compound & symmetry & system & method & remark & result \\
\hline
O5 Pd1 Te2 & C2/c, #15 & neutral O$_\text{i}$, simulation box of 32 atoms & optB88-vdW & - & calculated largest energy gap near the Fermi level 0.698 eV; calculated energy gap between occupied and unoccupied states 0.698 eV \\
Ga1 Mo1 Ta2 & P4/mmm, #123 & - & PBEsol & without LO-TO splitting & top zone-centre optical mode 244 cm^-1 \\
MgBi2F12 & P-1 & Cl substituting for F (site 4 of 6), 1 in 24 & mTASK & - & calculated largest energy gap near the Fermi level 7.350 eV; calculated energy gap between occupied and unoccupied states 3.074 eV \\
MgCd2Hg2S5 & Imm2 & neutral Hg vacancy (site 2 of 2), 30-atom cell & PBEsol & doubtful & net spin magnetisation per cell 0.114 μ_B; highest spin moment of any atom 0.020 μ_B \\
Au1 B1 & Fmmm, #69 & - & LDA & - & electronic density of states near the Fermi level (within about 0.4 eV) 0.263 states/eV per atom \\
La2 Ni1 Y1 & P4mm, #99 & - & vdW-DF & - & electronic density of states near the Fermi level (within about 0.2 eV) 1.339 states/eV per atom; average band velocity magnitude at E$_F$ 2.977 10⁵ m/s \\
Co2FeSi & Fm-3m & Sn substituting for Si, 1 in 8 & r2SCAN & - & electronic density of states near the Fermi level (within about 0.4 eV) 0.328 states/eV per atom; degree of spin polarisation around E$_F$ -14.84 %; net spin magnetisation per cell 47.9 μ_B; highest spin moment of any atom 3.153 μ_B \\
Sc3RuAl2 & P4/mmm & neutral Sc-on-Ru antisite, 24-atom cell & r2SCAN & - & electronic density of states near the Fermi level (within about 0.4 eV) 0.490 states/eV per atom \\
Hg4 Se4 Te1 Zn1 & Imm2, #44 & - & PBEsol & - & bulk modulus B 51 GPa \\
TaNb2Al & P4/mmm & - & HSE06 & - & calculated E$_g$ 0.00 eV \\
Pd8Au2Te & C2/m & - & OFR2 & - & electronic density of states near the Fermi level (within about 0.4 eV) 0.903 states/eV per atom \\
Se5 Si1 Y5 & C2/m, #12 & (100)-oriented surface, 12.1 Å thick & PBEsol & - & surface energy per unit area 1.28 J m-2 \\
Cl4 I2 Rb2 Te1 & I4/m, #87 & - & HSE06 & - & average electron effective mass 0.75 m₀ \\
Ga2Al5P4Sb3 & R3m & - & HSE06 & - & ΔH$_f$ -0.42 eV per atom \\
TiMnO4 & P21/c & neutral Ti-on-Mn antisite, 36-atom cell & r²SCAN+rVV10 & - & calculated largest energy gap near the Fermi level 1.150 eV; calculated energy gap between occupied and unoccupied states 1.150 eV \\
Co3Si & I4/mmm & - & PBEsol+SOC & - & electronic density of states near the Fermi level (within about 0.2 eV) 1.207 states/eV per atom; highest spin moment of any atom 1.211 μ_B; largest orbital moment magnitude on any atom 0.063 μ_B \\
Bi2 Ga1 Hf6 & P-62m, #189 & (10-10)-oriented surface, 6.6 Å thick & r2SCAN & - & electronic density of states near the Fermi level (within about 0.2 eV) 0.935 states/eV per atom \\
Hf1 In2 & Cmmm, #65 & (010)-oriented surface, 20.2 Å thick & r²SCAN+SOC & doubtful: it includes the strain energy of another functional's geometry & surface energy per unit area 1.19 J m-2 \\
I4 In2 Sr1 & C2/m, #12 & (100)-oriented surface, 6.1 Å thick & HSE12 & - & calculated minimum direct band gap 3.566 eV \\
Si1 Ta1 V1 & P4/nmm, #129 & (100)-oriented surface, 12.3 Å thick & r2SCAN & - & surface energy per unit area 2.95 J m-2 \\
Zr5NbC5 & C2/m & - & r²SCAN+SOC & - & electronic density of states near the Fermi level (within about 0.4 eV) 0.314 states/eV per atom \\
C4 Hf1 Si2 W1 & P3m1, #156 & - & r2SCAN & - & a 3.207 Å; lattice constant c 11.02 Å; ρ$_{calc}$ 7.891 g/cm3; average nearest-neighbor distance ⟨d$_{NN}$⟩ 1.952 Å; separation of the closest pair of atoms 1.926 Å \\
Ag1 Au1 Zr2 & P4mm, #99 & neutral Zr$_\text{Au}$, 32-atom supercell, referenced to the pure elements & PBEsol & - & energy of formation 2.13 eV \\
S2 Sb4 Se1 Te3 & Cm, #8 & 2D form, 1L & sX-LDA & - & calculated minimum direct band gap 1.154 eV; hole eff. mass (directional harmonic avg.) 0.658 m₀ \\